First-principles data

[DFT-r2SCAN] (11-20)-oriented SrMgGa4 surface (space group P6/mmm, No. 191), 9.1 Å slab: surface energy = 0.72 J/m²
[DFT-HSE06] (010)-oriented Cd2ZnS2Te surface (space group Cm, No. 8), 4.1 Å slab: surface energy = 0.23 J/m²
[DFT-HSE06] (10-10)-oriented Ca6AuSb2 surface (space group P-62m, No. 189), 14.2 Å slab (remark: doubtful: it includes the strain energy of another functional's geometry): surface energy = 0.53 J/m²
[AM05] (11-20)-oriented MgHgI2 surface (space group R-3m, No. 166), 12.3 Å slab (remark: doubtful: it includes the strain energy of another functional's geometry): surface energy = 0.10 J/m²
[DFT-PBEsol] (100)-oriented Rh3Ni surface (space group I4/mmm, No. 139), 7.4 Å slab: surface energy = 2.78 J/m²
[DFT-PBEsol] (110)-oriented Sc4Ru3Si surface (space group P4/mmm, No. 123), 6.9 Å slab: surface energy = 1.99 J/m²
[SevenNet-0 (machine-learned potential)] (001)-oriented Mg2Y surface (space group I4_1/amd, No. 141), 6.9 Å slab: surface energy = 0.65 J/m²
[DFT-r2SCAN] LaRuNAs (space group P4/nmm), (100) surface, 8.1 Å film: surface energy = 1.33 J/m²